Calculated properties

| Crystal | Space group | Theory | Remark | Formation energy [eV per atom] |
|---|---|---|---|---|
| Na2Zn2AsP | P-4m2 | vdW-DF-C09 | doubtful: it includes the strain energy of another functional's geometry | -0.25 |
| Ca2IrO4 | I4/mmm | SevenNet-l3i5 (machine-learned potential) | - | -1.90 |
| CuAg3C4N4S4 | P1 | DFT (r2SCAN) | doubtful: it includes the strain energy of another functional's geometry | 0.16 |
| TaRh | Pmma | optB86b-vdW | doubtful: it includes the strain energy of another functional's geometry | -0.47 |
| TiCr2NbO8 | C222 | AM05 | doubtful: it includes the strain energy of another functional's geometry | -2.47 |
| NaBaHgSb | F-43m | PET-OMat-S+D3(BJ) (machine-learned potential) | - | -0.68 |
| TiRuFeAl | F-43m | WC | - | -0.60 |
| CrRh6Sn | P4/mmm | PET-OMat-S (machine-learned potential) | - | -0.21 |
| Sc4AuAg2Cd | R-3m | DFT-LDA | doubtful: it includes the strain energy of another functional's geometry | -0.44 |
| Pd8Ge | I4/mmm | DFT (PBEsol) | - | -0.19 |
| Hf9Co11 | I4/m | DFT (r2SCAN) | - | -0.22 |
| Pd2Pt6In | Imm2 | DFT (r2SCAN) | - | -0.23 |
| MoSnSSe3 | Cm | MACE-MPA-0 (machine-learned potential) | doubtful: it includes the strain energy of another functional's geometry | -0.32 |
| LiLa2NbO6 | P21/c | hybrid DFT (HSE06) | - | -3.23 |
| AuAl3In2Se8 | P-4 | PET-OMat-S (machine-learned potential) | - | -0.63 |
| Sc3As2Te | P63/mmc | PET-OMat-S (machine-learned potential) | - | -1.36 |